Calculated properties

compound  symmetry  theory  G-modulus [GPa]  elastic modulus (E) [GPa]
Nb6Ni8Sn9  F-43m  DFT-r2SCAN  66  171
Ag3In13Ni6Zn2  P3m1  DFT-r2SCAN  36  96